Computed values

- BiSbTe3 in P2/m, No. 10, Cl(Te) defect, site 1e of an ordered alloy, neighbours 2×Sb and 4×Bi, ⟨d⟩ = 3.23 Å, all Δμ = 0 (elemental references): r2SCAN+rVV10 with HSE06 band edges (remark: an unsure finite-size correction; not checked against measurements) formation energy (EF = Eg/2) -1.02 eV, favored charge state for the Fermi level at the gap center 1 e
- InAlP2 in P-4m2, Sc on Al's site, with the pure elements as reservoirs: HSE06 (remark: a hybrid suits this metal reservoir poorly; not checked against measurements) formation energy (EF = Eg/2) -0.62 eV, favored charge state for the Fermi level at the gap center 0.00 e, formation energy (charge 0, Fermi level at VBM) -0.62 eV
- 2H-MoSe2, vanadium substitutional on Mo, each chemical potential set to the energy per atom of the pure element: rev-vdW-DF2 with HSE06 band edges (remark: not checked against measurements) formation energy (EF = Eg/2) -0.31 eV, favored charge state for the Fermi level at the gap center -1 e
- Si2CN4 in Aea2, No. 41, Bi(Si) defect, each chemical potential set to the energy per atom of the pure element: rev-vdW-DF2 with HSE06 band edges (remark: not converged with the cell's size; not checked against measurements) formation energy (EF = Eg/2) 4.54 eV, favored charge state for the Fermi level at the gap center -1 e